First-principles data

crystal	symmetry	system	theory	result
La9In3O2	P-3m1	Ge substituting for In (site 2 of 2), 1 in 6	r²SCAN	substitution energy 0.11 eV
ScHf2Pt9	P4/mmm	neutral Hf vacancy, 24-atom cell	SOGGA	density of states within about 0.4 eV of the Fermi level 0.633 states/eV per atom